Calculated properties

CdIn₂SiN₄ in I4̄2m, no. 121, at 15 GPa by DSH -> calculated band-gap energy 2.22 eV
Zr₂Ti₃Ir in R3̄m, no. 166 by SevenNet-0 (machine-learned potential) -> mean atomic volume 18.6 A^3/atom
BiO₂ in C2/c, no. 15 by HSE -> calculated band-gap energy 2.51 eV; vs lab value: optical gap = 2.0 eV (monoclinic, powder, UV-Vis diffuse reflectance)
YRh2Ga3 in P6/mmm by r²SCAN (remark: doubtful) -> out-of-plane (c-axis) ρλ product 8.749 10⁻¹⁶ Ω m²